{"formula": "product complex (PC) for the ligand exchange WF6(g) + Al(CH3)3(g) → W(CH3)F5(g) + Al(CH3)2F(g)", "case": "multiplicity: singlet", "xc": "PBE0-D3(BJ)//ωB97X-D3(BJ)", "remark": "not checked against measurements", "ΔH(298 K) relative to separated reactants [kJ/mol]": -129.9}
{"formula": "bond scission of adsorbed CH3C(C)CHCCH3 that gives CH3C(C)CHCCH2* and H* on ruthenium (0001)", "xc": "optB88-vdW//rev-vdW-DF2", "remark": "the same calculation in rev-vdW-DF2 missed its lab check", "activation energy from the adsorbed reactant [eV]": 0.42}
{"formula": "transition state of the gas-phase oxidative addition Ir(C2H4)(acac) + NH3 → IrH(C2H4)(acac)(NH2)", "case": "singlet path; acac: acetylacetonate", "xc": "ωB97X-D3(BJ)", "imaginary frequency ν‡ (absolute value) [1/cm]": 984, "sum of Hirshfeld charges on the atoms of the first reactant [e]": 0.03}
{"formula": "a-InGaZnO4 (cooling rate 3 K/ps)", "case": "O atom (bonded to 2 Ga and 2 Zn; 3.01 Å from the defect) at interstitial H (charge -1; as H on metal; nearest metals In at 1.8 Å, Ga at 2.7 Å, Zn at 2.9 Å, Ga at 2.9 Å and In at 2.9 Å)", "xc": "HSE06 on r2SCAN geometries", "remark": "such values missed their lab check; a learned potential made the glass; usually not the lowest form at this charge; includes a lasting rearrangement of the glass", "¹⁷O C_Q [MHz]": -3.00}